Computed values

bare hexagonal La2O3(0001), ordered monolayer of the thiol C12H26S (R-SH → RS* + H*, R = dodecyl, H* on a surface anion), 2.99 molecules per nm², 2 per cell by rev-vdW-DF2 (remark: this kind of calculation missed its lab check; such changes were mostly too negative; includes a rearrangement of the surface) -> WF shift vs. uncoated substrate (flat-band vacuum-level step) -0.11 eV
SiHCl2 adsorbate on the Si termination of NiSi2(111) with an existing CH2CHCH2 adlayer (5.2 CH2CHCH2 nm⁻²), surface cell area 1.15 nm² by RPBE//rev-vdW-DF2 (remark: the same calculation in rev-vdW-DF2 missed its lab check on clean surfaces; the surface itself rearranges; the layer has a lower arrangement that the search missed; the search may have missed a lower arrangement of the layer) -> E_f [HCl(g)/SiH4(g)/H2(g) reference] 0.17 eV, E_ads − E_ads(clean surface), positive if weaker 1.81 eV
O vacancy near the interface of Hf0.5Zr0.5O2/SiO2 on Si(001), 2.7 Å into the amorphous SiO2 from interface 2, the first interface of SiO2 with Hf0.5Zr0.5O2, at a site bonded to 2 Si by r²SCAN (remark: one site in one model; shallow levels aren't counted) -> stable charge state throughout the Si band gap 0.00 e
non-polar orthorhombic (Pbcn) Hf0.75Zr0.25O2 with Ge on 3.12% of the cation sites, stress-free, one quasi-random Hf23Zr8GeO64 cell by HSE06 on r2SCAN+rVV10 geometries (remark: not checked against measurements) -> energy relative to the polar orthorhombic Pca2_1 phase -6.0 meV per formula unit